Simulation summary

Crystal  Space group  Case  Theory  Remark  Proportion of states on the magnetic ions at that gap's poorer edge [%]
alpha-MnS  Fm-3m  -  PBEsol+DMFT at 600 K  -  0.0
calcium manganese vanadium telluride CaMnVTe₃  P-6m2, no. 187  double counting: following, kelvin: 600  PBEsol+DMFT at 600 K  -  38
CrBO3  R-3c  -  PBEsol+DMFT at 600 K  -  84
CrNbVO6  P-421m  double counting: following, kelvin: 600  PBEsol+DMFT at 600 K  -  78
Ac2NiTcO6  P21/c  double counting: following, kelvin: 600  PBEsol+DMFT at 600 K  -  60
potassium strontium ruthenium oxide KSrRuO₄  P4/nmm, no. 129  double counting: following, kelvin: 600  PBEsol+DMFT at 600 K  -  0.0
lithium nickel oxide (LiNiO₂)  C2/m, no. 12  double counting: following, kelvin: 600  PBEsol+DMFT at 600 K  -  0.0
NiPSe3  C2/m  -  PBEsol+DMFT at 600 K  -  31
Rb2MnCl5  Cmc21  double counting: following, kelvin: 600  PBEsol+DMFT at 600 K  -  45
chromium thorium sulfide CrThS₃  Pnma, no. 62  double counting: following, kelvin: 600  PBEsol+DMFT at 600 K  -  52
CrSr₂O₃Br  P4/nmm, no. 129  -  PBEsol+DMFT at 600 K  -  76
MnNbBr6  C2  double counting: following, kelvin: 600  PBEsol+DMFT at 600 K  -  0.0
manganese indium oxide Mn₃InO₅  R3m, no. 160  double counting: following, kelvin: 600  PBEsol+DMFT at 600 K  -  0.0
zincochromite (zinc chromite)  -  -  PBEsol+DMFT at 600 K  -  79
Ca2RuO3Cl  Pc  double counting: following, kelvin: 600  PBEsol+DMFT at 600 K  -  0.0
huntite-type erbium iron borate  R32, no. 155  -  PBEsol+DMFT at 600 K  4f levels left out  46